DFT results

1. WNiPt6 (space group I4/mmm): DFT-r2SCAN modulus of rigidity (G) 84.5 GPa, elastic modulus 230 GPa, Poisson's ratio ν 0.36, ρ_calc 19.9 g cm⁻³, modulus of hydrostatic compression 271 GPa, A^U 0.44
2. Ta3Ru2 (space group P4/mmm): DFT-r2SCAN modulus of rigidity (G) 54.7 GPa, elastic modulus 153 GPa, Poisson's ratio ν 0.40, ρ_calc 15.3 g cm⁻³, modulus of hydrostatic compression 251 GPa, A^U 4.6